Computed values

MoBAs in Pmma was studied in r2SCAN, where its formation energy from the elements equals -0.2 eV per atom.
Within r2SCAN, trigonal Al4GaFe7 in P-3m1 is found to have a formation energy from the elements of -0.2 eV per atom.
Within r2SCAN, ilmenite CdSnO3 in R-3 is found to have a formation energy from the elements of -1.6 eV per atom.
Within r2SCAN+D4, monoclinic GeS in P2_1/m is found to have a formation energy from the elements of -0.3 eV per atom. In experiments on GeS (orthorhombic, Pnma), the formation enthalpy is -69 kJ/mol.
Within r2SCANh, Y8AgIn7O24 in P-1 is found to have a formation energy from the elements of -2.7 eV per atom.
Within LDA, hexagonal Rh3Ru3LaAs4 in P-6m2 is found to have a formation energy from the elements of -0.6 eV per atom.
Sc4Ta2B6N3 in P-3m1 was studied in r2SCAN, where its formation energy from the elements equals -1.3 eV per atom.
Within r2SCAN, RhPd3Si2 in P-62m is found to have a formation energy from the elements of -0.7 eV per atom.
triclinic Al16Zn8Li16Se39 in P1 was studied in r2SCAN+rVV10, where its formation energy from the elements equals -1.1 eV per atom.
trigonal VTe2 in P-3m1 was studied in r2SCAN+rVV10, where its formation energy from the elements equals -0.4 eV per atom.
orthorhombic ordered Mg0.75Zn0.25Te in Pmn2_1 was studied in HSE06, where its formation energy from the elements equals -0.9 eV per atom.
Within r2SCAN, Mg3Ga4O9 in C2/m is found to have a formation energy from the elements of -2.4 eV per atom.
half-Heusler MgLiSb was studied in r2SCAN, where its formation energy from the elements equals -0.7 eV per atom.
Within HSE06, Ba3In(BO3)3 in R-3 is found to have a formation energy from the elements of -2.7 eV per atom.
GaCr(BO3)2 in R-3 was studied in HSE06, where its formation energy from the elements equals -2.3 eV per atom.
hexagonal GaCo3Ta2 in P6_3/mmc was studied in PBEsol, where its formation energy from the elements equals -0.3 eV per atom.
K4Pd3S2 in P-3m1 was studied in r2SCAN, where its formation energy from the elements equals -0.7 eV per atom.
trigonal Ga2SbS2 in P-3 was studied in r2SCAN+D4, where its formation energy from the elements equals -0.6 eV per atom.
Within r2SCAN, tetragonal AgTmS2 in P-42_1m is found to have a formation energy from the elements of -1.6 eV per atom.
Within r2SCAN, rhombohedral TaMgNdPbO6 in R3 is found to have a formation energy from the elements of -2.9 eV per atom.
Within r2SCAN, monoclinic Re5In3Rb2O20 in C2 is found to have a formation energy from the elements of -1.8 eV per atom.
orthorhombic Al2ZnSiN4 in Pmn2_1 was studied in r2SCAN, where its formation energy from the elements equals -1.3 eV per atom.
Within r2SCANh, MgBeGeO4 in Pnma is found to have a formation energy from the elements of -2.5 eV per atom.
Within r2SCAN+rVV10, Sr9Bi2Te6 in P21/c is found to have a formation energy from the elements of -1.7 eV per atom.